With r²SCAN, we obtain for Mg8AlO (P-3m1) a D_calc of 2.07 g/cm^3, a formation energy with respect to competing phases of 120 meV atom⁻¹, a cohesion energy of 2.49 eV atom⁻¹ and a N(EF) of 0.32 per eV per atom.
Calculations on Be2GeO4 (I-4) with r²SCAN yield a D_calc of 4.04 g/cm^3, a formation energy with respect to competing phases of 88 meV atom⁻¹ and a cohesion energy of 5.67 eV atom⁻¹. As measured, Be2GeO4 (R-3) has a density of 3.868 g/cm³.
With r2SCAN+U, we obtain for zeta-V2O5 a D_calc of 3.46 g/cm^3 and a formation energy with respect to competing phases of 33 meV atom⁻¹. Measurements on V2O5 (rhombic, Pmmn) find a density of 3.357 g/cm³ (291 K).
With r2SCAN+rVV10, we obtain for BaAu2SiSe4 (I222) a D_calc of 6.74 g/cm^3, a formation energy with respect to competing phases of 26 meV atom⁻¹ and a cohesion energy of 4.03 eV atom⁻¹.